r2SCAN+rVV10 run on TlAgSbTe3 in P21/m finished: mean net atomic charge of Tl from Bader analysis = 0.46 e, mean net atomic charge of Ag from Bader analysis = 0.10 e, mean net atomic charge of Sb from Bader analysis = 0.66 e, mean net atomic charge of Te from Bader analysis = -0.41 e